Calculated properties

monoclinic ordered In₀.₄Ga₀.₂Al₀.₄Sb (No. 8) by PET-OMat-S (machine-learned potential) -> bulk modulus B 43 GPa
orthorhombic NiPtCo₂ (No. 47) by GGA-PBEsol -> bulk modulus B 244 GPa
orthorhombic ordered In₀.₅Ga₀.₂₅Al₀.₂₅Sb₀.₃₇₅As₀.₆₂₅ (No. 38) by MACE-MPA-0 (machine-learned potential) -> bulk modulus B 51 GPa
monoclinic BiSbSTe₂ (No. 12) by PET-OMat-S+D3(BJ) (machine-learned potential) -> bulk modulus B 36 GPa
orthorhombic Al₃CoRu₂ (No. 65) by SevenNet-0 (machine-learned potential) -> bulk modulus B 171 GPa
triclinic TiGeSi₂N₄O₂ (No. 1) by GGA-PBE -> bulk modulus B 101 GPa
tetragonal WGeSi (No. 107) by GGA-PBE -> bulk modulus B 196 GPa
rock-salt SnTe (Fm-3m) by GGA-PBEsol -> bulk modulus B 49 GPa; vs observed: bulk modulus = 43.3 GPa (cubic, single crystal, 250 K, from single-crystal elastic constants)